First-principles data

Crystal  Case  Functional  Remark  ⁶⁷Zn Fermi contact parameter a [MHz]  Axial hyperfine parameter b(⁶⁷Zn) (where A∥ = a + 2b) [MHz]
zinc oxide  Na substitutional on Zn neighboring a N substitutional on O, charge -1, spin 1/2, about C3v symmetry, nucleus: Zn with 4 O at 1.97 to 2.00 Å, 2.89 Å from the atom with the most spin  r2SCAN on HSE06 geometries  the isotropic part lacks core polarization  -6.12  0.49